Simulation summary

Within PBEsol, NiCuAl2 (space group P2/m) is found to have a calculated band gap of 0.00 eV.
Within PBE, delta-Pd2Al3 (biaxially strained by +3% in the (11-20) plane) is found to have a calculated band gap of 0.00 eV.